DFT results

amorphous Si2N2O with 1.7 NH2, 3.4 OH and 3.4 NH per nm², recoil ejection of NH from the surface, kick along the outward normal to the group NH as a whole, which has 2 N-Si bonds to the surface and whose N lies 1.94 Å below the highest atom, 1.18 nm² cell at 0 K, one trajectory after a recoil of 10.66 eV by r²SCAN molecular dynamics (remark: a learned potential made the glass) => maximum displacement magnitude among slab atoms when the NH has just cleared the surface 1.07 angstrom
(0001) face of beta-Si3N4 carrying 6.0 NH2 sites and 6.0 NH sites per nm², band of the antisymmetric N-H stretch of weakly hydrogen-bonded NH2 bonded to Hf and Si (2 modes per cell) at the reacting site after the step N-HfCl3* + N2H4 → N-HfCl2(NHNH2)* + HCl (earlier: HfCl4 binds at N-H and loses Cl as HCl), 1.5 nm² cell by rev-vdW-DF2 (remark: the product may have lower forms) => average interatomic distance in the bonds that stretch 1.024 angstrom
wurtzite ZnO, Ru atom occupying a Zn lattice site, net spin 5 μB at charge +1 and 4 μB at charge 0 by HSE06 + one-dimensional multiphonon theory (remark: other routes probably dominate; depends on where the coupling is taken; such values missed their lab check badly, and real capture can be far faster) => direct NMP electron capture cross section, 300 K, charge state +1 1.5e-16 cm², direct NMP electron capture cross section, 150 K, charge state +1 1e-16 cm², direct NMP electron capture cross section, 450 K, charge state +1 1.8e-16 cm², direct multiphonon rate coefficient for electron capture at room temperature into the defect with initial charge q = +1 3.6e-09 cm³/s, Eσ for electron capture near 300 K, initial charge state q = +1 0.01 eV
perovskite compound KNbO3, (110) film at -2% biaxial strain, space group Amm2, pseudocubic axes a ≤ b, single domain at 0 K and fixed strain by DFT (LDA) (remark: the same calculation in r2SCAN+rVV10 missed its lab check; the cell is polar, so this may be a frozen ferroelectric's response; r2SCAN+rVV10 missed a lab check of how strain shifts anatase's soft mode) => out-of-plane polarization change ΔP⊥ under a field of 1 MV/cm applied in the softer sense 3.64 μC/cm², ESD (1 MV/cm, field normal to film, softer sense) 1.86 J/cm³
the second intermediate in the aqueous cleavage of the Si-Sb bond of SiH2(OH)-SbH2 (a cluster model of antimony-doped silicon) by acid hydrolysis with H3O⁺, 3 further explicit waters, etchant at 1 mol/L, associative path; at this point: adduct by ωB97M-V/SMD//B3LYP-D4 => Si-Sb WBO (bond to leaving group) 0.73, partial charge on the central Si from IAO population analysis 1.05 e, charge of the departing Sb atom in the intrinsic atomic orbital basis 0.70 e
OH-terminated amorphous Al2O3 (7.2 OH nm⁻²), C atom (bonded to 2 H, N and C; one of 6 alike) of intact adsorbed Ta(NtBu)(NEt2)3, coverage 0.45 per nm² by PBEsol ΔSCF on r²SCAN+rVV10 geometries (remark: not checked against measurements; one small patch, and a learned potential made the glass; the surface is metastable, as it has a lower form; at best metastable, as a reacted form is lower) => core-level C 1s binding-energy shift (relative to C bonded to 2 H, N and C in gaseous Ta(NtBu)(NEt2)3, a mean over 6 such atoms) -0.87 eV
H_i close to the Si(001)–HfSiO4 boundary, 0.2 Å into the amorphous HfSiO4 from interface 1, the upper (001) face of Si against HfSiO4, bonded to 1 Si at charge +1, bonded to 1 Si at charge -1 by TASK (remark: one site in one model; shallow levels aren't counted) => defect charge stable across the Si bandgap 1 e
Rh at the Σ7 (321)[-111] symmetric tilt grain boundary in bcc Mo, most stable site, one solute atom per 0.93 nm² by DFT-r2SCAN => solute-to-nearest-Mo distance for the Rh solute 2.50 angstrom, q_Bader of the Rh solute -1.06 e, site volume of the Rh solute from Voronoi tessellation 15.3 Å³
CHCHCCHCC on Ir(100) by rev-vdW-DF2 => sum of net atomic Bader charges over the adsorbate -0.91 e, work-function difference between the surface with and without the adsorbate, one adsorbate per 1.19 nm² -0.69 eV, harmonic ν_max of the adsorbate 3023 cm^-1
RuO4 adsorbate on the (110) face of chlorinated rutile TiO2, 2.6 terminal Cl/nm² and 2.6 bridging Cl/nm², coverage 0.87 per nm², intact by RPBE-D3//r²SCAN+rVV10 (remark: not checked against measurements; depends on the slab's thickness) => E_slab+ads − E_slab − E_ads,free -0.94 eV
AuAl2 in Fm-3m, Pd diffusion via vacancies, on Al's site, paired with a vacancy of Al by DFT-r2SCAN (remark: not checked against measurements; activation energies built on it missed their lab check) => activation energy for migration in three dimensions 1.25 eV, energy of the highest solute–vacancy exchange transition state above the lowest-energy solute–vacancy pair 1.25 eV
wurtzite AlN in P63mc, Hf on Al's site next to Li on Al's site, in its lowest form at each charge by DFT-HSE06 (remark: not checked against measurements) => minimum eigenvalue of the elastic dipole tensor P(q = +1), electron chemical potential at the VBM (positive for a defect that expands the host) 12.8 eV, intermediate principal value of the elastic dipole tensor (positive = expansive) for charge state +1, Fermi level at the VBM 14.9 eV, largest eigenvalue of the defect force-dipole tensor at charge +1, with the Fermi level at the valence band edge (positive when the defect expands the lattice) 16.6 eV